Computed values

Sb4S3SeTe2 (R3m), I substituting for S (site 2 of 3), 16.7% I by r²SCAN+D3(BJ) (remark: doubtful) → net spin moment of the cell 0.389 μB, largest spin moment on one atom 0.084 μB
orthorhombic Bi$_{2}$OS$_{2}$ (Cmme), substitutional phosphorus on the sulfur site (PS) (4-fold site), 1/12 substitution by rVV10 (remark: doubtful) → net spin moment of the cell 0.500 μB, largest spin moment on one atom 0.195 μB
tetragonal IrNi$_{2}$ (I4/mmm), substitutional platinum on the iridium site (PtIr), with 20% platinum by DFT-LDA (remark: doubtful) → net spin moment of the cell 0.871 μB, largest spin moment on one atom 0.080 μB
tetragonal Pu$_{2}$Ni$_{2}$Sn (P4/mbm), substitutional cobalt on the nickel site (CoNi), with 12.5% cobalt by GGA-PBEsol (remark: not the ground state; doubtful: differences from other cells or methods may come from unequal k-meshes, smearings or other settings) → net spin moment of the cell 39.63 μB
monoclinic VMn$_{2}$Se$_{3}$ (Pm), neutral manganese interstitial (Mn$_\text{i}$), 24-atom simulation cell by r²SCAN+rVV10 (remark: doubtful) → net spin moment of the cell 5 μB
tetragonal Rb$_{2}$CaMgSb$_{2}$ (P$\bar{4}$m2), neutral calcium vacancy (VCa), 24-atom simulation cell by r²SCAN+D3(BJ)-ATM → net spin moment of the cell 2 μB, largest spin moment on one atom 0.275 μB
Li3LaAt6 (C2), neutral La-on-Li antisite (site 2 of 3), 30-atom cell by r²SCAN → net spin moment of the cell 2 μB, largest spin moment on one atom 0.555 μB
stannite Cu$_{2}$HgGeS$_{4}$, substitutional sodium on the germanium site (NaGe), 1/4 substitution by r²SCAN (remark: doubtful: the moment doesn't fit the electron count, so bands are partly filled on this k-mesh) → net spin moment of the cell 1.593 μB, largest spin moment on one atom 0.096 μB